With DFT-PBEsol, we obtain for HfO7Si2Sn [C2, monoclinic] a Debye temperature from elastic constants of 477.6 K. Calculations on K2LiP [R3m, rhombohedral] with DFT-PBEsol yield an E_form of -0.32 eV per atom. Calculations on Rh7Ti [Fm-3m, cubic] ((001)-plane biaxial strain: +2%) with DFT-HSE06 yield a calculated electronic band gap of 0.00 eV. With DFT-PBEsol, we obtain for NaTlCdTe2 [C2/m] a bulk modulus of 23 GPa. Calculations on vacancy-ordered double perovskite Cs2I6Te with AM05 yield a calculated smallest valence-to-conduction band gap at the same k-point of 1.517 eV. With DFT-HSE06, we obtain for AuCl6Cu [R-3, rhombohedral] (remark: doubtful) a calculated smallest valence-to-conduction band gap at the same k-point of 0.711 eV. With DFT-HSE06, we obtain for MgN2Ti [I41/amd, tetragonal] a calculated electronic band gap of 0.76 eV. With DFT-r2SCAN, we obtain for Cs2HgFBr3 [Immm] a hole effective mass (harmonic mean over directions) of 0.850 m₀. With PET-OMAD-S (machine-learned potential), we obtain for ordered Mg0.4Cd0.4Hg0.2Te [R3m, rhombohedral] a bulk modulus of 38 GPa. With r²SCAN+rVV10, we obtain for GaAl6P7 [I-4m2] an E_form of -0.70 eV per atom. Calculations on In6Zr [Fm-3m, cubic] with MACE-MPA-0 (machine-learned potential) yield a polycrystalline P-wave velocity of 3.611 km/s, a v_t (polycrystal) of 1.941 km/s and a Debye temperature from elastic constants of 219.0 K. Calculations on C2SbSc4Te [P-6m2, hexagonal] with DFT-PBEsol yield a bulk modulus of 107 GPa. Calculations on MoTa3W4 [Cmmm, orthorhombic] with DFT (LDA) (remark: doubtful: it includes the strain energy of another functional's geometry) yield an E_form of -0.08 eV per atom. With OFR2, we obtain for Mg2O4V [C2/m, monoclinic] a magnetization M of 0.14 μ_B/atom. Calculations on ordered PbZnS0.5Se1.5 [R3m, rhombohedral] with TASK yield a calculated electronic band gap of 1.39 eV. With DFT-r2SCAN, we obtain for Cu2GeSSeTe [P21, monoclinic] (remark: without LO-TO splitting) a maximum zone-center phonon frequency (no LO-TO splitting) of 309 cm⁻¹. Calculations on Rh [R-3m] with DFT-PBEsol yield a wavenumber of the lowest-lying optical phonon at the Brillouin zone centre (negative if imaginary) of 122.8 cm⁻¹. With DFT-HSE06, we obtain for InPdPt [C2/m, monoclinic] (strained +1.8% in shear between [010] and [001]) a density of states within about 0.2 eV of the Fermi energy of 0.240 states/eV per atom, an energy relative to the unstrained structure of 1.078 meV atom⁻¹ and a tangential stress of 1.179 GPa. With MS-B86bl, we obtain for Bi2CdSn [I-42d, tetragonal] an E_form of 0.07 eV per atom. With DFT-PBEsol, we obtain for Fe4RuTa [F-43m, cubic] a wavenumber of the lowest-lying optical phonon at the Brillouin zone centre (negative if imaginary) of 141.1 cm⁻¹. With PBEsol+D3(BJ), we obtain for SrAgAuAl3 [P63/mmc] (remark: doubtful: it includes the strain energy of another functional's geometry) an E_form of -0.41 eV per atom. Calculations on VW [P-3m1] (3 + 3 superlattice) with DFT-r2SCAN yield an electrical resistivity at 300 K of 9.5 micro-ohm cm. With MS1, we obtain for AuCaCoGe2 [F222, orthorhombic] a magnetization M of 0.31 μ_B/atom. Calculations on AsBePSn [I212121, orthorhombic] with DFT-PBEsol yield a bulk modulus of 72 GPa. With PET-MAD-S 1.6 (machine-learned potential), we obtain for ordered AlP0.25As0.25Sb0.5 [R3m, rhombohedral] (strained +3.6% in shear between [1-100] and [11-20]) an energy relative to the unstrained structure of 3.355 meV atom⁻¹ and a tangential stress of 1.220 GPa. Calculations on CN3NbTi3 [P3m1, trigonal] with PET-OMat-S (machine-learned potential) yield an E_form of -1.10 eV per atom. With DFT-PBEsol, we obtain for wurtzite BeS ((0001)-plane biaxial strain: +2%) (remark: without LO-TO splitting) a maximum zone-center phonon frequency (no LO-TO splitting) of 601 cm⁻¹. Calculations on N2TeZr2 [P63/mmc, hexagonal] ((0001)-plane biaxial strain: -1%) with DFT-r2SCAN yield a density of states within about 0.2 eV of the Fermi energy of 0.099 states/eV per atom, an energy relative to the unstrained structure of 3.178 meV atom⁻¹ and an avg. in-plane stress (+ = tension) of -3.055 GPa. With DFT-PBEsol, we obtain for AgNb2 [C2/m, monoclinic] a mean atomic volume of 17.1 A^3/atom. With DFT-r2SCAN, we obtain for ordered Mg0.75Zn0.25O [R-3m, rhombohedral] (uniaxial [1-100] strain of -1.6%) a c-axis length of 29.26 Å, a calculated density of 4.523 g/cc, a mean nearest-neighbor separation of 2.077 Å, a min. Zn–1NN distance of 2.107 Å, a longest Zn–X distance (X = first-shell neighbor) of 2.143 Å and an average strain perpendicular to the loading direction of 0.358 %. With SevenNet-l3i5 (machine-learned potential), we obtain for Hf2MnRh [P4/mmm, tetragonal] a Hill shear modulus of 17.29 GPa, a Young's modulus (Voigt–Reuss–Hill average) of 49.97 GPa, a C11 of 188.2 GPa, a C12 of 140.7 GPa, a C13 of 129.6 GPa and a C33 of 186.7 GPa. With DFT-HSE06, we obtain for Ga3MgPt [I4mm, tetragonal] an E_form of -0.48 eV per atom.